transition-state theory on r2SCAN+rVV10 run on pristine Ru(0001), reaction Hf(NMe2)4 → Hf(NMe2)3* + NMe2* (Hf(NMe2)4 = tetrakis(dimethylamido)hafnium) at a full inhibitor layer of diethyl disulfide (bound by Et2S2 → 2 C2H5S*; 2.5 per nm²), 1.57 nm² cell, gas at 10 Pa (remark: not checked against measurements; the inhibitors move aside, over an unknown barrier; with estimated vibrations) finished: log10 of the prefactor of the reaction from the adsorbed state in s⁻¹ (250 °C) = 8.6, log10 of the rate constant of the reaction from the adsorbed state in s⁻¹ (250 °C) = -14.9
transition-state theory on r2SCAN+rVV10 run on disordered RuO₂ adlayer on Ru(0001) with surface OH coverage of 3.8 per nm² (model of native RuOx on Ru), reaction O-H* + Ru(EtCp)2 → O-Ru(EtCp)* + EtCpH (Ru(EtCp)2 = bis(ethylcyclopentadienyl)ruthenium) at a full inhibitor layer of butanethiol (bound by BuSH + OH* → C4H9S* + H2O; 3.8 per nm²), less one molecule per cell,, 1.57 nm² cell, gas at 10 Pa (remark: not checked against measurements; a spectator ligand has slipped on or left its metal; an unconfirmed saddle; one patch of a glass that a learned potential made; the reference layer relaxed to a lower form; with estimated vibrations) finished: log10 of the prefactor of the reaction from the adsorbed state in s⁻¹ (250 °C) = 12.6, log10 of the rate constant of the reaction from the adsorbed state in s⁻¹ (250 °C) = -22.3
transition-state theory on r2SCAN+rVV10 run on pristine Mo(110), reaction MoO2Cl2 → MoOCl2* + O* at a full inhibitor layer of (dimethylamino)dimethyl(octyl)silane (bound by SiMe2(nOct)(NMe2) → SiC12H28N* + ½ H2; 2.6 per nm²), less one molecule per cell,, 1.54 nm² cell, gas at 10 Pa (remark: not checked against measurements; from a constrained structure, not a true saddle; the adsorbed precursor is ionized, so this holds only at about one per cell; the rate leaves out the wait in a deeper state, so may be far too fast; the top may be a constrained point on the way into the layer; with estimated vibrations) finished: log10 of the prefactor of the reaction from the adsorbed state in s⁻¹ (400 °C) = 12.2
transition-state theory on r2SCAN+rVV10 run on OH-terminated amorphous SiO₂ (4.1 OH nm⁻²), reaction O-[C3H9Si]* + Mo(MeCp)(CO)2(NO) → O-Mo(CO)2(NO)* + [C3H9Si]MeCp (Mo(MeCp)(CO)2(NO) = dicarbonyl(methylcyclopentadienyl)(nitrosyl)molybdenum) at a full inhibitor layer of (dimethylamino)trimethylsilane (bound by SiMe3(NMe2) + H* → SiC3H9* + C2H7N; 2.8 per nm²), 1.45 nm² cell, gas at 10 Pa (remark: not checked against measurements; from a constrained structure, not a true saddle; one patch of a glass that a learned potential made; the slab has a lower form; with estimated vibrations) finished: log10 of the prefactor of the reaction from the adsorbed state in s⁻¹ (250 °C) = 12.8, log10 of the rate constant of the reaction from the adsorbed state in s⁻¹ (250 °C) = -26.9
transition-state theory on r2SCAN+rVV10 run on a-Si₃N₄ with 4.3 F/nm² and 4.3 NH/nm², reaction Ru(dmbd)(CO)3 → RuC9H10O3* (in which the surface's Si-N bond parts; Ru(dmbd)(CO)3 = tricarbonyl(2,3-dimethylbutadiene)ruthenium), 1.16 nm² cell, gas at 10 Pa (remark: this method missed its lab check on sticking probabilities; its edge-sharing tetrahedra may be unusually reactive; one patch of a glass that a learned potential made; the slab has a lower form; with estimated vibrations) finished: log10 of the prefactor of the reaction from the adsorbed state in s⁻¹ (250 °C) = 11.4, log10 of the rate constant of the reaction from the adsorbed state in s⁻¹ (250 °C) = -8.0
transition-state theory on r2SCAN+rVV10 run on bare TiN(100) slab, reaction [C6H5O]* + Ru(tmm)(CO)3 → [C6H5O]Ru(tmm)(CO)2* + CO (Ru(tmm)(CO)3 = tricarbonyl(trimethylenemethane)ruthenium) at a full inhibitor layer of phenol (bound by phenol → C6H5O* + ½ H2; 5.6 per nm²), 1.78 nm² cell, gas at 10 Pa (remark: not checked against measurements; from a constrained structure, not a true saddle; other bonds change too; with estimated vibrations) finished: log10 of the prefactor of the reaction from the adsorbed state in s⁻¹ (250 °C) = 11.3, log10 of the rate constant of the reaction from the adsorbed state in s⁻¹ (250 °C) = -101.0
transition-state theory on r2SCAN+rVV10 run on OH-terminated amorphous HfO₂ (6.7 OH nm⁻²), reaction HfCl4 → HfCl3* + Cl* at a full inhibitor layer of 1,2-ethanedithiol (bound by ethanedithiol + OH* → C2H5S2* + H2O; 3.3 per nm²), less one molecule per cell,, 1.19 nm² cell, gas at 10 Pa (remark: not checked against measurements; from a constrained structure, not a true saddle; one patch of a glass that a learned potential made; the inhibitors move aside, over an unknown barrier; the top may be a constrained point on the way into the layer; with estimated vibrations) finished: log10 of the prefactor of the reaction from the adsorbed state in s⁻¹ (250 °C) = 13.1, log10 of the rate constant of the reaction from the adsorbed state in s⁻¹ (250 °C) = 8.2
transition-state theory on r2SCAN+rVV10 run on pristine Cu(111), reaction Ru(EtCp)2 → Ru(EtCp)* + EtCp* (Ru(EtCp)2 = bis(ethylcyclopentadienyl)ruthenium) at a full inhibitor layer of 1-hexene (bound by BuCHCH2 → C6H11* + ½ H2; 2.7 per nm²), less one molecule per cell,, 1.48 nm² cell, gas at 10 Pa (remark: not checked against measurements; from a constrained structure, not a true saddle; the inhibitors move aside, over an unknown barrier; with estimated vibrations) finished: log10 of the prefactor of the reaction from the adsorbed state in s⁻¹ (250 °C) = 13.9, log10 of the rate constant of the reaction from the adsorbed state in s⁻¹ (250 °C) = -3.4
transition-state theory on r2SCAN+rVV10 run on Si(100)-(2×1), with one NH2 and one H on each dimer, and every NH2 on the same side of the row, reaction Si-H* + MoO2Cl2 → Si-(MoO2Cl2·H)*, 1.18 nm² cell, gas at 10 Pa (remark: this method missed its lab check on sticking probabilities; an approximate top, which may be no true saddle) finished: log10 of the prefactor of the reaction from the adsorbed state in s⁻¹ (250 °C) = 13.2, log10 of the rate constant of the reaction from the adsorbed state in s⁻¹ (250 °C) = 3.8
transition-state theory on r2SCAN+rVV10 run on pristine W(110), reaction Hf(NMe2)4 → Hf(NMe2)3* + NMe2* (Hf(NMe2)4 = tetrakis(dimethylamido)hafnium) at a full inhibitor layer of 1-octanethiol (bound by OctSH → C8H17S* + ½ H2; 6.1 per nm²), less one molecule per cell,, 1.48 nm² cell, gas at 10 Pa (remark: not checked against measurements; from a constrained structure, not a true saddle; the inhibitors move aside, over an unknown barrier; with estimated vibrations) finished: log10 of the prefactor of the reaction from the adsorbed state in s⁻¹ (250 °C) = 8.2, log10 of the rate constant of the reaction from the adsorbed state in s⁻¹ (250 °C) = -57.0
transition-state theory on r2SCAN+rVV10 run on amorphous WO₃ with 4.1 OH/nm² (model of the native oxide on W), reaction O-[C5H13O2Si]* + MoO2Cl2 → O-MoOCl2(O[C5H13O2Si])* at a full inhibitor layer of trimethoxy(propyl)silane (bound by Si(nPr)(OMe)3 + H* → SiC5H13O2* + CH4O; 2.0 per nm²), less one molecule per cell,, 1.46 nm² cell, gas at 10 Pa (remark: not checked against measurements; from a constrained structure, not a true saddle; one patch of a glass that a learned potential made; with estimated vibrations) finished: log10 of the prefactor of the reaction from the adsorbed state in s⁻¹ (400 °C) = 13.2, log10 of the rate constant of the reaction from the adsorbed state in s⁻¹ (400 °C) = -0.8
transition-state theory on r2SCAN+rVV10 run on OH-terminated amorphous Al₂O₃ (7.2 OH nm⁻²), reaction O-[C8H11O2Si]* + MoCl5 → O-MoCl4* + [C8H11O2Si]Cl at a full inhibitor layer of trimethoxy(phenyl)silane (bound by SiPh(OMe)3 + H* → SiC8H11O2* + CH4O; 1.8 per nm²), less one molecule per cell,, 1.11 nm² cell, gas at 10 Pa (remark: not checked against measurements; an unconfirmed saddle; one patch of a glass that a learned potential made; the slab has a lower form; with estimated vibrations) finished: log10 of the prefactor of the reaction from the adsorbed state in s⁻¹ (400 °C) = 13.2, log10 of the rate constant of the reaction from the adsorbed state in s⁻¹ (400 °C) = 3.6
transition-state theory on r2SCAN+rVV10 run on bare c-TaN(100) (distorted), reaction Si(nPr)(OMe)3 → C6H15O3Si* + H* (by C-H scission, with the H going to the surface's N; Si(nPr)(OMe)3 = trimethoxy(propyl)silane), 1.54 nm² cell, gas at 10 Pa (remark: this method missed its lab check on sticking probabilities; a structure isn't fully relaxed; the ideal slab's distortion is peculiar to this cell; with estimated vibrations) finished: log10 of the prefactor of the reaction from the adsorbed state in s⁻¹ (250 °C) = 11.7, log10 of the rate constant of the reaction from the adsorbed state in s⁻¹ (250 °C) = -2.0
transition-state theory on r2SCAN+rVV10 run on pristine Rh(111), reaction Ru(EtCp)2 → C14H17Ru* + H* (by C-H scission; Ru(EtCp)2 = bis(ethylcyclopentadienyl)ruthenium) at a full inhibitor layer of butanethiol (bound by BuSH → C4H9S* + ½ H2; 7.0 per nm²), 0.99 nm² cell, gas at 10 Pa (remark: not checked against measurements; a surface atom is drawn up, over an unknown barrier; from a constrained structure, not a true saddle; r2SCAN+rVV10's magnetism here may be an artefact; with estimated vibrations) finished: log10 of the prefactor of the reaction from the adsorbed state in s⁻¹ (250 °C) = 13.0, log10 of the rate constant of the reaction from the adsorbed state in s⁻¹ (250 °C) = -37.6
transition-state theory on r2SCAN+rVV10 run on (0001) facet of wurtzite-type ZnO bearing 5.6 bridging hydroxyl (OH) groups per square nanometer, reaction O-H* + MoCl5 → O-MoCl4* + HCl, 1.08 nm² cell, gas at 10 Pa (remark: this method missed its lab check on sticking probabilities; a higher saddle may lie on the way; includes a rearrangement of the surface; the polar slab has an unscreened field; the saddle may be that of another motion; with estimated vibrations) finished: log10 of the prefactor of the reaction from the adsorbed state in s⁻¹ (250 °C) = 13.2, log10 of the rate constant of the reaction from the adsorbed state in s⁻¹ (250 °C) = -2.2